| crystal | case | functional | remark | smallest-magnitude principal value of the ¹⁷O hyperfine tensor [MHz] | oxygen-17 hyperfine interaction tensor eigenvalue with the middle absolute value [MHz] | oxygen-17 hyperfine interaction tensor eigenvalue farthest from zero [MHz] | core-polarization contribution to the ¹⁷O isotropic hyperfine coupling constant [MHz] |
|---|---|---|---|---|---|---|---|
| α-quartz silica | (Al<sub>Si</sub> + F<sub>O</sub>) complex, charge -1, spin 1/2, about C1 symmetry, nucleus: O with 2 Si at 1.60 to 1.63 Å, 1.63 Å from the atom with the most spin | HSE06 | this charge is never the stable one | -36.6 | -37.2 | -52.1 | 3.05 |
| baddeleyite-type hafnium oxide | point defect Ta<sub>i</sub>, charge +2, spin 1/2, about C1 symmetry, nucleus: O with 4 Hf at 2.13 to 2.25 Å, 3.37 Å from the atom with the most spin | HSE06 | - | -8.16 | -8.32 | -15.8 | 1.59 |